DFT results

rVV10 run on Al2NP in P-3m1 finished: mass density = 2.328 g/cm^3, average nearest-neighbor distance ⟨dNN⟩ = 2.123 Å, lattice parameter a = 3.176 Å, unit-cell edge length c = 16.16 Å, average Al-site bond length (first coordination sphere) = 1.979 Å